Task: estimate the PBE result for Nb3TaN4 [R-3m] (external pressure of 2 GPa).
Answer: relative change in volume ΔV/V0 -0.633 %

Q: What does SCAN give for a sheet of TiPt2S2Se4 (+1% uniaxial strain along a shortest lattice vector)?
A: The calculated VBM–CBM gap is 0.99 eV.

Q: What does PBE give for AlGaYN3 [Cm] (Cm site ordering, fraction of unlike pairs = 57%)?
A: The lattice parameter a is 5.860 angstrom, the b-axis length is 10.26 angstrom, the lattice parameter c is 5.230 angstrom, the ρ_calc is 4.809 g cm⁻³ and the ⟨dNN⟩ is 1.982 angstrom.

Q: What does PBE give for MoTi4N5 [R-3m] ((0001) plane strained biaxially by +2%, remaining dimensions unchanged)?
A: The mean in-plane stress (negative in compression) is 12.05 GPa.

Task: estimate the PBE result for a sheet of GeSSe (remark: doubtful: the smearing may have much effect on the result).
Answer: mean in-plane stiffness (2D Young's modulus) 59.56 N/m

Task: estimate the PBEsol result for Fe4NbHf [F-43m].
Answer: calculated VBM–CBM gap 0.00 eV

Q: What does LAK give for GaIn2BP4 [Pm]?
A: The calculated VBM–CBM gap is 0.83 eV.

Task: estimate the optB86b-vdW result for W2Co [Fmmm].
Answer: formation energy 0.07 eV per atom